First-principles data

HfS2 (P-3m1), 1T polytype, in tension along [10-10], other stresses relaxed
functional: r2SCAN+rVV10
gap between the layers (at 0% tensile strain): 3.000 Å
gap between the layers (at 1% tensile strain): 3.002 Å
gap between the layers (at 2.5% tensile strain): 3.004 Å
gap between the layers (at 5% tensile strain): 3.010 Å
gap between the layers (at 7.5% tensile strain): 3.010 Å
gap between the layers (at 10% tensile strain): 3.005 Å